Simulation summary

r2SCANh run on LiRhS2 (P3m1) finished: E_f = -0.98 eV/atom
DFT-r2SCAN run on TiSc2SrS6 (Pnma) finished: E_f = -2.03 eV/atom